DFT results

r2SCAN on HSE06 geometries run on AlN (aluminum nitride), (S_N + V_Al) complex, charge +1, spin 3/2, about Cs symmetry, nucleus: Al with 4 N at 1.88 to 1.89 Å, 1.88 Å from the atom with the most spin, mean of 2 alike, the lower in isotropic coupling's size of 2 such (remark: the ground state is unsure) finished: e²qQ/h of ²⁷Al = 3.79 MHz, Voronoi spin population of the atom = -0.001 electrons
LAK on r2SCAN geometries run on Si-substituted AlSb (F-43m, 1.56% Si occupancy on the Al site, 2.7×10²⁰ cm⁻³), periodic dopant array, charge state q = 0, cell fixed to the undoped r2SCAN+rVV10 lattice, no SOC (remark: not checked against measurements; the conduction band edge is ill-defined) finished: shift of the lowest split CBM level upon doping = -0.185 eV, unfolding weight of the lowest-energy CBM sublevel = 20 %, ΔEC on doping, 2nd-lowest sublevel of the split edge = 0.014 eV, unfolding weight of the second CBM sublevel in order of increasing energy = 76 %
r2SCAN+rVV10 on rev-vdW-DF2 geometries run on rutile TiO2, clean (110) surface, ordered monolayer of the alcohol C10H5F17O (R-OH → RO* + H*, R = 1H,1H,2H,2H-perfluorodecyl, H* on a surface anion), molecular coverage 2.61 nm⁻², 1 per periodic cell (remark: this kind of calculation missed its lab check; sensitive to the slab's thickness; such changes were mostly too negative) finished: ΔWF upon coating (vacuum-level offset, band bending not included) = -0.47 eV
ωB97M-V//r2SCAN+rVV10 run on SiH3(NMe2) adsorbed on fluorinated monoclinic ZrO2(001), with 7.5 bridging F per nm², associative (non-dissociative) adsorption at 0.93 nm⁻² (remark: not checked against measurements) finished: adsorption energy, defined as E(adsorbate/surface) − E(surface) − E(free adsorbate) = -1.34 eV
TASK run on vacant N site near the interface of Si3N4 on both polar faces of GaN, d = 0.8 Å from interface 2 into GaN, (000-1) N-face of GaN abutting Si3N4, NN: 3 Ga + 1 Si (remark: one site in one model; a metastable level in HSE06; the same calculation in HSE06 missed its lab check) finished: trap energy ET − EV for the +1/0 transition, with respect to the GaN valence band = 2.36 eV
r2SCAN on HSE06 geometries run on sapphire (alumina), (Cl_O + N_O) complex, charge +1, spin 1/2, about C1 symmetry, nucleus: N with 4 Al at 1.91 to 2.02 Å, part of the defect and with the most spin finished: ¹⁴N NQCC = 5.67 MHz, Voronoi spin population of the atom = 0.802 electrons
HSE run on gallium on the hafnium site near the interface of a-HfO2 on a-InGaZn4O7, a-HfO2 side, 6.0 Å from interface 2, site with 6 O nearest neighbors (remark: one site in one model) finished: total spin moment in charge state +2 = 1 μB, shortest interatomic distance from the Ga atom to a bonded neighbour, O, charge state +2 = 1.914 Å, q_IAO(Ga), charge state +2 = 1.06 e, maximum Hirshfeld spin moment on a single atom (O), charge state +2 = 0.48 μB
RPBE on r2SCAN geometries run on hexagonal Hf (hafnium) in P63/mmc, No. 194, substitutional S solute on the Hf site at the (0001) deformation fault (I2) (remark: not checked against measurements; the defect leaves one of the sites that were tried; a lower structure may be missing) finished: E_seg at the site nearest the fault plane, negative for binding = -0.993 eV
r2SCAN-D4//ωB97X-D3(BJ) run on gas-phase dissociative ionization e⁻ + VCl3(OSiMe3) → VCl3 + OSiMe3⁺ (rearranged) + 2 e⁻ (remark: not checked against measurements) finished: thermodynamic threshold energy at 0 K = 10.37 eV
RPBE on r2SCAN geometries run on Sb atom dissolved interstitially in amorphous TiN, relaxed from the largest voids, site-averaged (remark: the same calculation in r2SCAN missed its lab check; a learned potential made the glass; other atoms move most in some hops; some hops don't start from their lowest state; the glass settled further at some sites; an estimate, as the glass settled further at some sites; single hops understate the barrier to diffusion) finished: dissolution energy at the saddle point of the lowest-barrier hop, relative to bulk Sb = 4.16 eV
harmonic transition-state theory on optB88-vdW//rev-vdW-DF2 run on reaction CH* → C* + H* on Co/Si-terminated CoSi(100) precovered with 15.4 Si per nm², periodic surface cell of 1.17 square nanometres (remark: the same calculation in rev-vdW-DF2 missed its lab check on clean surfaces' barriers; the surface itself rearranges; the layer rearranges into a higher form than its reference, and a lower one may exist) finished: log10 of the site-normalized backward rate constant in s⁻¹ at unit coverages, 300 °C = 0.1
LAK on r2SCAN geometries run on amorphous indium gallium oxide with an atomic In:Ga ratio of 1:2, In atom (neighbours O at 2.06, 2.10, 2.14, 2.18 and 2.28 Å; nearest metal Ga at 3.06 Å; 3.8 Å from the defect) at an O vacancy holding one H (charge 0; as H on metal; the missing O was bonded to 4 In; nearest metals In at 2.0 Å, In at 2.3 Å, In at 2.4 Å, Ga at 3.4 Å and Ga at 3.6 Å) (remark: a learned potential made the glass; it may ionize in a larger cell; this form is never the stable one in HSE06) finished: s-channel spin population in the atom's projector augmented-wave sphere = 0.011 electrons, p spin population ρp inside the atom's PAW sphere = 0.000 electrons, atomic d spin population ρd within the PAW radius = 0.000 electrons